DFT results

TiRh(010) slab (No. 63), 9.3-Å-thick slab | HISS | E_vac − E_F 4.25 eV
Y3PdZn3Si2(10-10) slab (No. 189), 17.6-Å-thick slab | PBEsol | surface energy 1.57 J m⁻²
Ca2NbN3(001) slab (No. 15), 10.5-Å-thick slab | r²SCAN | EA 1.66 eV
Pb2Sn8Se5Te5 (P1), neutral Pb vacancy (next to 5 Se and 1 Te), 40-atom cell | r²SCAN | average outward movement of the atoms coordinating the defect site 0.015 Å | largest atomic shift in the host crystal 0.273 Å
Nb2NiSi2 (No. 12) | HSE06 | calculated VBM–CBM gap 0.00 eV
TaOsSb, (110) film, about 13 Å thick (on the ordered crystal's own axes), with Bi for the outermost Sb | PBEsol | mean nearest-neighbor separation 2.622 Å | distance between the outermost atomic planes 11.75 Å | distance from a substituted site to the nearest host atom in the film 2.885 Å
AlZrTaO6 (P42nm), (100) surface, 9.3 Å film | r2SCAN+D3(BJ)-ATM | ionization energy 8.01 eV
AgF (No. 194), Ag-site Hg, substitution level 1/18 | r²SCAN | cell parameter a 3.181 Å | unit-cell parameter c 6.536 Å | doped-site bond distance d_avg, averaged over the 6 nearest neighbours 2.387 Å | atomic volume change ΔΩ/Ω_0 1.073 %
CuInTe2 (No. 31) | r²SCAN | cell parameter a 4.426 Å | b 8.871 Å | unit-cell parameter c 6.208 Å | mass per unit volume 5.907 g/cm^3 | mean nearest-neighbor separation 2.634 Å | shortest nearest-neighbor distance 2.575 Å [experimental value: CuInTe2 (chalcopyrite, I-42d): density = 6.1 g/cm³]
Sc3In2Se6 (C2/m), (010) surface, 17.3 Å film | HSE06 | calculated VBM–CBM gap 0.00 eV
Mn2Al3Ga3 (C222) | HISS | DOS within ~0.4 eV of E_F 0.331 states/eV per atom | spin polarization near E_F -11.43 % | highest spin magnetic moment among all atomic sites 4.245 Bohr magnetons
Fe5Co3PdNi (P4mm), (110) surface, 5.7 Å film | vdW-DF (remark: doubtful: it includes the strain energy of another functional's geometry) | surface energy 2.03 J m⁻²
Ba2LaHfO6 (No. 12), neutral Hf self-interstitial, 30 atoms/cell | BEEF-vdW (remark: doubtful: the average over energy may be far from the value at the Fermi level itself, and can even change the other way) | DOS within ~0.4 eV of E_F 0.091 states/eV per atom
ordered Ba0.5Ca0.5GaSi (No. 194), neutral Si-on-Ga antisite, 36 atoms/cell | LDA | DOS within ~0.4 eV of E_F 0.378 states/eV per atom
Y6Bi5Te (No. 12) | LDA | DOS within ~0.4 eV of E_F 0.242 states/eV per atom
GaAl2AsSb2 (No. 8) | PET-OMat-S (machine-learned potential) | ΔE_f -0.23 eV per atom
Cu2HgSiSe2Te2 (No. 5), Te-site Br, substitution level 1/8 | r2SCAN+D4+SOC (remark: doubtful: it includes the strain energy of another functional's geometry) | substitution energy 0.27 eV
LaRh2Si2N (No. 139), N-site O, substitution level 1/5 | SevenNet-l3i5 (machine-learned potential) | substitution energy -1.45 eV
double perovskite Ca2AlTaO6(010) slab, 8.1-Å-thick slab | r²SCAN | calculated VBM–CBM gap 3.68 eV
CoSI (C2/m), sheet, 1 layer | rev-vdW-DF2 | hole eff. mass (directional harmonic avg.) 0.432 mₑ
tetragonal rutile SnO2, O-site Si, substitution level 1/16 | DD-r2SCANH | calculated width of the largest electronic gap close to E_F 1.857 eV | calculated ε(lowest unoccupied) − ε(highest occupied) 1.724 eV [experimental value: undoped SnO2 (tetragonal, P42/mnm): band gap = 3.6 eV]
In3PSb2 (Cm), (010) surface, 20.1 Å film | HSE12s | ionization energy 4.85 eV
ZrTa2 (No. 194), Ta-site Ti (6-fold site), substitution level 1/24 | PBEsol | DOS within ~0.4 eV of E_F 1.372 states/eV per atom
BeP2(001) slab (No. 14), 3.4-Å-thick slab | HSE06 | mean nearest-neighbor separation 2.053 Å | height difference between the highest and lowest nuclei in the film 2.957 Å | shortest nearest-neighbor distance 2.037 Å